First-principles data

r2SCAN+rVV10 with HSE06 band edges run on hexagonal C(0001)/hexagonal AlN(101̄0) stack (remark: this method failed a lab check: a barrier's change between two metals on one substrate) finished: electron injection barrier = 3.63 eV, hole injection barrier = 2.01 eV